| Compound | Symmetry | Functional | Magnetic moment [μB per atom] |
|---|---|---|---|
| AcTeI | P4/nmm | r2SCAN+rVV10 | 0.00 |
| Co2TeO6 | P-31m | r2SCAN+U | 0.00 |
| Li2Cu2TiS4 | I-42m | HSE06 | 0.00 |
| Li2MgI4 | Pmn2_1 | r2SCAN+rVV10 | 0.00 |